Calculated properties

Formula  System  Theory  Remark  Result
the reaction SiFI2* → SiI2* + F* on Si-terminated IrSi(011) (axes b < a < c)  -  r2SCAN+rVV10//rev-vdW-DF2  the same calculation in rev-vdW-DF2 missed its lab check  activation barrier from the adsorbed reactant 0.49 eV
elementary step MoO2I2* → MoOI2* + O* on Si-terminated MoSi2(10-11) (hexagonal phase)  -  optB88-vdW//rev-vdW-DF2  the same calculation in rev-vdW-DF2 missed its lab check; it probably has a faster way to split  activation barrier from the adsorbed reactant 0.64 eV; energy of the transition state relative to the gas-phase reactant -2.97 eV
the reaction CH3C(CH3)N* → CH3CN* + CH3* on N/Ti-terminated TiN(100)  -  rev-vdW-DF2  this method missed its lab check  activation barrier from the adsorbed reactant 1.43 eV
reaction Mo(CH2CHCH2)Cp(CO)2* → Mo(CH2CHCH2)(CO)2* + (Cp)* on Mo(110) precovered with 2.9 CH2CHCH2 per nm²  1.75 nm² cell  r2SCAN+rVV10//rev-vdW-DF2  the same calculation in rev-vdW-DF2 missed its lab check on clean surfaces' barriers; the layer rearranges into a higher form than its reference, and a lower one may exist; an adsorbed state may be short-lived; the search may have missed a lower arrangement of the layer; a lower path may have been missed; only an estimate, as no saddle converged; DFT didn't follow the whole path  activation barrier from the adsorbed reactant 3.12 eV
the reaction Ru(EtCp)2* → Ru(EtCp)* + (EtCp)* on Ru(0001) precovered with 7.5 O per nm²  1.59 nm² cell  RPBE//rev-vdW-DF2  DFT didn't follow the whole path; the reactant is unbound in this method, so this means little  activation barrier from the adsorbed reactant 1.73 eV
SiFN(CH3)2(a) → SiN(CH3)2(a) + F(a) on the Si-terminated (110) face of Mo3Si  -  RPBE//rev-vdW-DF2  -  activation barrier from the adsorbed reactant 0.85 eV
the reaction RuO3(OH)* → RuO4* + H* on Ru/Si-terminated CsCl-type RuSi(110)  -  rev-vdW-DF2  this method missed its lab check  activation barrier from the adsorbed reactant 1.38 eV
Ni(PF3)(a) → Ni(a) + PF3(a) on the NiSi2(111) surface terminated by Si  -  r2SCAN+rVV10//rev-vdW-DF2  the same calculation in rev-vdW-DF2 missed its lab check  activation barrier from the adsorbed reactant 1.42 eV
surface reaction OBO_ads → BO_ads + O_ads on single-crystal Ir(111)  -  RPBE//rev-vdW-DF2  -  activation barrier from the adsorbed reactant 1.62 eV
MoF3* → MoF2* + F* on the Mo/N-terminated β-Mo2N(001) surface  -  r2SCAN+rVV10//rev-vdW-DF2  the same calculation in rev-vdW-DF2 missed its lab check  activation barrier from the adsorbed reactant 0.56 eV
CNH2* dissociation into NH2* and C* on Cu(111)  -  optB88-vdW//rev-vdW-DF2  the same calculation in rev-vdW-DF2 missed its lab check  activation barrier from the adsorbed reactant 2.38 eV
I transfer to the surface (TiI4* → TiI3* + I*) on the Si-terminated C54-TiSi2(111) slab with a preadsorbed Si adlayer of 8.8 atoms nm⁻²  1.36 nm² cell  rev-vdW-DF2  this method missed its lab check on clean surfaces' barriers  activation barrier from the adsorbed reactant 0.17 eV; energy of the transition state relative to the gas-phase reactant -0.76 eV
reaction Ru(acac)3* → Ru(CH3C(O)CC(CH3)O)(acac)2* + H* on Al-terminated RuAl(100) precovered with 1.2 acac per nm²  1.61 nm² cell, acac: acetylacetonate  r2SCAN+rVV10//rev-vdW-DF2  the same calculation in rev-vdW-DF2 missed its lab check on clean surfaces' barriers; the barrier may be too high, as the path starts above the reactants' lowest state  activation barrier from the adsorbed reactant 2.36 eV; energy of the transition state less that on the clean surface, both relative to the gas -0.28 eV
RhCl(CO)(a) → RhCl(a) + CO(a) on oxygen-precovered rhodium (111) at 7.9 O nm⁻²  1.01 nm² cell  RPBE//rev-vdW-DF2  the layer rearranges into a higher form than its reference, and a lower one may exist; the barrier may be too high, as the path starts above the reactants' lowest state; the search may have missed a lower arrangement of the layer  activation barrier from the adsorbed reactant 1.01 eV; reverse activation barrier from the separately adsorbed products 0.92 eV
the reaction Cu(acac)2* → Cu(CH3C(O)CHC(CH2)O)(acac)* + H* on Al-terminated θ-CuAl2(001) precovered with 2.7 CH3CH(CH2)CH3 per nm²  1.83 nm² cell, acac: acetylacetonate  RPBE//rev-vdW-DF2  the surface itself rearranges; it may split as it lands; the search may have missed a lower arrangement of the layer  activation barrier from the adsorbed reactant 1.16 eV
the reaction CH3C(CH2)(CH3)N* → CH3C(CH2)CH3* + N* on Si-terminated Mo5Si3(110)  -  RPBE//rev-vdW-DF2  -  activation barrier from the adsorbed reactant 0.77 eV